Calculated properties

[PBE] TaTiGe₂ (Amm2, no. 38), (010) surface plane, 7.6 Å thick film: work function Φ = 3.74 eV
[PBE] CdLa₂Si (Amm2, no. 38), (010) surface plane, 4.5 Å thick film: work function Φ = 2.83 eV
[LDA] Nb2CS2, sheet: work function Φ = 5.75 eV
[PBE] BiLa₄Sb (I4mm, no. 107), (100) surface plane, 4.7 Å thick film: work function Φ = 2.76 eV